DFT results

Crystal, Space group, Method, Result
CuPt2Zr, P4/mmm, DFT (r2SCAN), quadrupole coupling size (Cu) 30.1 MHz; highest NQR line (Cu) 15.1 MHz
Rh2NbTi3, P4/mmm, DFT (r2SCAN), formation energy -0.57 eV per atom
MnTa3, Immm, DFT (r2SCAN), unscreened plasma energy of free electrons 5.63 eV; least unscreened plasma energy over polarisations 4.58 eV; lowest plasmon 15.21 eV; plasmonic quality −ε1/ε2 at 633 nm 0.03; sunlight absorbed by an opaque piece 37 %; daylight through a 10 nm film 14 %
AuK6Br5, C2/m, r2SCAN+rVV10, volume 35.1 Å³ per atom
Tc2PdTlO8, P-1, hybrid DFT (HSE06), calculated least direct gap 1.36 eV
CaYAgSe3, Cmcm, DFT (r2SCAN), nearest neighbours (Ag–Se) 2.59 Å; nearest neighbours (Y–Se) 2.89 Å; nearest neighbours (Ca–Se) 2.97 Å
VCuAgO4, I-4, r2SCAN+U, "electrons per atom (filled shells, O 2p) 4.9; band centre from the valence band top (filled shells, O 2p) -3.40 eV"
SnInPd2Sr, P4/nmm, DFT (r2SCAN), states at the Fermi level per eV per atom of its element (Sr 4d) 0.56; states at the Fermi level per eV per atom of its element (Pd 4d) 0.26; states at the Fermi level per eV per atom of its element (In 5s) 0.052; states at the Fermi level per eV per atom of its element (In 5p) 0.73; states at the Fermi level per eV per atom of its element (Sn 5s) 0.062; states at the Fermi level per eV per atom of its element (Sn 5p) 0.64
C2H12FeN10O6, P-1, r2SCAN+rVV10, mean Bader charge (Fe) 1.77 e; mean Bader charge (C) 1.51 e; mean Bader charge (O) -1.27 e; mean Bader charge (N) -0.48 e; mean Bader charge (H) 0.64 e
AuNiF6, C2/c, hybrid DFT (HSE06), sizes of the largest moments within atomic spheres (Ni) 1.69 μB; sizes of the largest moments within atomic spheres (Au) 0.39 μB; sizes of the largest moments within atomic spheres (F) 0.16 μB
Sc8GeAs3Te4, R-3m, DFT (r2SCAN), mean Bader basin volume (Sc) 11.8 Å³; mean Bader basin volume (Ge) 31.7 Å³; mean Bader basin volume (As) 31.4 Å³; mean Bader basin volume (Te) 37.0 Å³
In3Pt12Mo, P4/mmm, DFT (r2SCAN), states at the Fermi level 0.55 per eV per atom